Computed values

According to r2SCAN, a Ga atom (bonded to 4 O; 3.76 Å from the defect) at an O vacancy (charge 0; the missing O was bonded to 1 In, 1 Ga and 1 Zn; nearest metals Ga at 1.5 Å, Zn at 1.7 Å, In at 2.1 Å, Ga at 2.8 Å and Ga at 3.3 Å) in low-density amorphous structure of InGaZnO4 at 5.53 grams per cubic centimetre (remark: such values missed their lab check; a learned potential made the glass) has a gallium-71 quadrupolar coupling C_Q of 13.7 MHz and an EFG asymmetry parameter η of 0.04. At the HSE06 on r2SCAN geometries level, a Ga atom (bonded to 4 O; 3.45 Å from the defect) at an O vacancy holding one H (charge -1; as H on metal; the missing O was bonded to 3 Ga; nearest metals Ga at 1.1 Å, Ga at 1.6 Å, Ga at 2.5 Å, Ga at 3.1 Å and Ga at 3.4 Å) in amorphous Ga2O3 (remark: such values missed their lab check; a learned potential made the glass; metals trap two of the electrons, and in HSE06 such forms are almost never as stable as charge +1) shows a gallium-71 quadrupolar coupling C_Q of 27.1 MHz. At the LAK on r2SCAN geometries level, a Ga atom (bonded to 4 O; 3.45 Å from the defect) at interstitial H (charge -1; as a hydroxyl; nearest metals Ga at 2.4 Å, Ga at 2.5 Å, Ga at 2.5 Å, Ga at 2.7 Å and In at 3.3 Å) in amorphous 1:3:2 indium-gallium-zinc oxide (remark: such values missed their lab check; a learned potential made the glass; it may ionize in a larger cell; metals trap two of the electrons, and in HSE06 such forms are almost never as stable as charge +1) shows a gallium-71 quadrupolar coupling C_Q of 17.6 MHz. At the r2SCAN level, a Ga atom (bonded to 4 O at 1.81 to 1.85 Å) in amorphous 3:1:2 indium-gallium-zinc oxide (pristine structure from quench run 1) (remark: such values missed their lab check; a learned potential made the glass) shows a gallium-71 quadrupolar coupling C_Q of 20.3 MHz and an EFG asymmetry parameter η of 0.45. At the LAK on r2SCAN geometries level, a Ga atom (bonded to 4 O and 1 H; to 4 O without the defect; 2.10 Å from the defect) at interstitial H (charge -1; as H on metal; nearest metals Ga at 1.6 Å, Ga at 2.1 Å, Ga at 3.0 Å, Ga at 3.1 Å and Zn at 3.3 Å) in amorphous gallium zinc oxide with an atomic Ga:Zn ratio of 5:1 (remark: such values missed their lab check; a learned potential made the glass; usually not the lowest form at this charge; includes a lasting rearrangement of the glass; the sign means little, as η is near 1) shows a gallium-71 quadrupolar coupling C_Q of -17.9 MHz. At the HSE06 on r2SCAN geometries level, a Ga atom (bonded to 4 O at 1.84 to 1.92 Å) in amorphous gallium zinc oxide with an atomic Ga:Zn ratio of 1:1 (pristine structure from quench run 2) (remark: such values missed their lab check; a learned potential made the glass) shows a gallium-71 quadrupolar coupling C_Q of 20.1 MHz. At the r2SCAN with semicore states level, a Ga atom (bonded to 4 O at 1.81 to 1.90 Å) (the higher in coupling of 2 such) in amorphous 2:2:1 indium-gallium-zinc oxide (pristine structure from quench run 3) (remark: such values missed their lab check; a learned potential made the glass) shows a gallium-71 quadrupolar coupling C_Q of 20.4 MHz.